DFT results

formula, symmetry, method, remark, energy per atom referenced to the I-42m atomic arrangement [meV/atom]
NaAg2PS4, P-421m, r2SCAN, doubtful: it includes the strain energy of another functional's geometry, 46.38
Hf3O8Zr, Amm2, r2SCAN, -, -0.082
BaLi2Se4Sn, P-42c, LAK, doubtful: it includes the strain energy of another functional's geometry, 168.2
MgZn3O4, Pc, MACE-MPA-0 (machine-learned potential), -, 0.616